First-principles data

gas-phase dissociation Co(CO)(NO)(thf)⁺ → Co(CO)(NO)⁺ + THF, thf: tetrahydrofuran; ωB97M-V//ωB97X-D3(BJ) (remark: not checked against measurements; spin-contaminated); fragmentation energy at 0 K: 1.92 eV
the gas-phase dissociation Cu(acac)(NMe3)⁺ → Cu(NMe3) + acac⁺ (rearranged), acac: acetylacetonato; ωB97M-V//ωB97X-D3(BJ) (remark: not checked against measurements; the double hybrid and the other functionals disagree); fragmentation energy at 0 K: 6.02 eV
the gas-phase dissociation ScCl2(NEt2)⁻ → ScCl(NEt2)⁻ (rearranged) + Cl; ωB97M-V//ωB97X-D3(BJ) (remark: not checked against measurements); fragmentation energy at 0 K: 5.58 eV
gas-phase fragmentation [Cr(C2H4)(CO)4]⁺ → [Cr(C2H4)(CO)3]⁺ + CO; ωB97M-V//ωB97X-D3(BJ) (remark: not checked against measurements; far from the other functionals; the double hybrid and the other functionals disagree; a ground state's spin is unsure); fragmentation energy at 0 K: 0.43 eV
gas-phase dissociation TiH(vinyl)3⁻ (rearranged) → TiH(vinyl)2⁻ (rearranged) + C2H3; ωB97M-V//ωB97X-D3(BJ) (remark: not checked against measurements; unsure, as CCSD(T) disagrees); fragmentation energy at 0 K: 3.20 eV
gas-phase dissociation Sc(NEtMe)2(OH)⁻ → Sc(NEtMe)(OH) + NEtMe⁻; ωB97M-V//ωB97X-D3(BJ) (remark: not checked against measurements); fragmentation energy at 0 K: 3.30 eV
gas-phase dissociation SiMe2(NMe2)2⁺ → SiMe2(NMe2) + NMe2⁺ (rearranged); ωB97M-V//ωB97X-D3(BJ) (remark: not checked against measurements); fragmentation energy at 0 K: 2.60 eV
the gas-phase dissociation Ga(NMe2)3⁺ → Ga(NMe2)2 + NMe2⁺ (rearranged); ωB97M-V//ωB97X-D3(BJ) (remark: not checked against measurements); fragmentation energy at 0 K: 1.60 eV
gas-phase dissociation MnCp(CO)(PH3)⁺ → MnCp(CO) + PH3⁺; ωB97M-V//ωB97X-D3(BJ) (remark: not checked against measurements; a ground state's spin is unsure); fragmentation energy at 0 K: 4.64 eV
gas-phase dissociation VCl3(NEt2)⁺ → VCl2(NEt2)⁺ + Cl; ωB97M-V//ωB97X-D3(BJ) (remark: not checked against measurements; the double hybrid and the other functionals disagree; the ion is at best metastable); fragmentation energy at 0 K: 2.73 eV
the gas-phase dissociation TeCl(OSiMe3)⁺ → Te(OSiMe3) + Cl⁺; ωB97M-V//ωB97X-D3(BJ) (remark: not checked against measurements); fragmentation energy at 0 K: 7.71 eV
gas-phase dissociation Se(NH2)(NEt2)⁺ → Se(NH2) + NEt2⁺ (rearranged); ωB97M-V//ωB97X-D3(BJ) (remark: not checked against measurements; the ion is at best metastable); fragmentation energy at 0 K: -0.26 eV
gas-phase dissociation Sc(tBu)Cl2⁻ → Sc(tBu)Cl⁻ (rearranged) + Cl; ωB97M-V//ωB97X-D3(BJ) (remark: not checked against measurements); fragmentation energy at 0 K: 5.67 eV
the gas-phase dissociation GeH3(hmds)⁻ → GeH3⁻ + hmds, hmds: bis(trimethylsilyl)amido; ωB97M-V//ωB97X-D3(BJ) (remark: not checked against measurements; the ion is at best metastable); fragmentation energy at 0 K: 1.65 eV
gas-phase dissociation Fe(CO)4(PMe3)⁺ → Fe(CO)3(PMe3) + CO⁺; ωB97M-V//ωB97X-D3(BJ) (remark: not checked against measurements; the double hybrid and the other functionals disagree; a ground state's spin is unsure); fragmentation energy at 0 K: 9.26 eV
gas-phase fragmentation of the rearranged MoCl5(NiPr2)⁺ isomer to MoCl5⁺ and NiPr2; ωB97M-V//ωB97X-D3(BJ) (remark: not checked against measurements; the ion is at best metastable); fragmentation energy at 0 K: 2.24 eV